Simulation summary

Formula, Space group, System, Method, Theoretical Eg [eV]
BaCa2SeO6, R-3, -, PBE0, 5.4
aluminum telluride Al2Te5, Cc, at the lattice parameters of In2Te5, HSE06+D3(BJ), 1.3